- Li4AgCu intermetallic [No. 38]: r²SCAN mean Li–neighbor distance (12 nearest neighbors) 2.782 angstrom
- Au4Ag2LiCd2 intermetallic [No. 8]: r²SCAN mean Li–neighbor distance (12 nearest neighbors) 2.887 angstrom, mean Cd–neighbor distance (12 nearest neighbors) 2.944 angstrom